Calculations on a Cl atom (in Cl3HOV; bonded to V; one of 2 alike) of the adsorbed product of the step O-H* + VOCl3 → O-VCl3(OH)* on α-cristobalite SiO$_2$(101) slab with single (Q3) silanols at a coverage of 4.9 nm⁻² (adsorbed at a surface density of 0.61 × 10¹⁴ per cm²) with r²SCAN+rVV10 (remark: the product may have lower forms) yield a Cl–V bond length of 2.18 Å and a z coordinate relative to the highest non-hydrogen atom of the slab without adsorbate of 1.5 Å.